Calculated properties

Ba3Pt2Bi3 in Cmcm, orthorhombic
functional: r2SCAN+rVV10
bulk modulus K: 47 GPa